First-principles data

compound, case, theory, remark, result
OH adsorbed on amorphous SiO2 with 4.1 F per nm², "coverage 0.69 per nm², intact", r2SCAN+rVV10, "one small patch, and a learned potential made the glass; the surface is metastable, as it has a lower form", E_def(surface) 0.92 eV; adsorbate distortion energy 0.00 eV; interaction energy of the deformed adsorbate and surface -1.43 eV; non-local van der Waals contribution to the adsorption energy -0.13 eV; ΔZPE of adsorption 0.14 eV; ω_max of the adsorbate (harmonic) 3691 cm⁻¹
WOCl4 on clean α-Al2O3(0001), "undissociated, 0.73 molecules/nm²", r2SCAN+rVV10, "partly dissociated, with a bond stretched by over 18%; at best metastable, as a reacted form is lower in r2SCAN+rVV10; a bond of the surface opens", E_def(surface) 4.64 eV; adsorbate distortion energy 3.16 eV; interaction energy of the deformed adsorbate and surface -10.78 eV; non-local van der Waals contribution to the adsorption energy -0.48 eV; ΔZPE of adsorption 0.03 eV; ω_max of the adsorbate (harmonic) 917 cm⁻¹
"SiHMe3 adsorbed on Si(110), with one H on each top Si atom", "coverage 0.80 per nm², intact", r2SCAN+rVV10, -, E_def(surface) 0.00 eV; adsorbate distortion energy 0.00 eV; interaction energy of the deformed adsorbate and surface -0.27 eV; non-local van der Waals contribution to the adsorption energy -0.21 eV
SiF4 on a TiN(111) slab whose next N layer is fully exchanged for O, "undissociated, 1.08 molecules/nm²", r2SCAN+rVV10, an idealized termination, E_def(surface) 0.00 eV; adsorbate distortion energy 0.01 eV; interaction energy of the deformed adsorbate and surface -0.34 eV; non-local van der Waals contribution to the adsorption energy -0.22 eV; ΔZPE of adsorption 0.01 eV; ω_max of the adsorbate (harmonic) 1018 cm⁻¹